Computed values

1. GaF3(01-12) (6-fold coordinated site), reaction Ga* + 3 F* + HCl(g) → Ga vacancy + GaF2Cl(g) + HF(g) at a top Ga atom (originally bonded to 6 F), 2.01 nm² surface cell: RPBE//r2SCAN+rVV10 (remark: r2SCAN+rVV10 missed its lab check on which materials etch) overall reaction energy per removed atom 1.66 eV
2. fluorinated α-Al2O3 (0001) surface with an F coverage of 15.3 nm⁻², reaction Al* + 3 F* + 2 SiH4(g) → Al vacancy + AlH2F(g) + 2 SiH3F(g) at a top Al atom (originally bonded to 3 O and 3 F), 1.37 nm² surface cell: HSE06-D3(BJ)//r2SCAN+rVV10 (remark: r2SCAN+rVV10 missed its lab check on which materials etch) overall reaction energy per removed atom 5.72 eV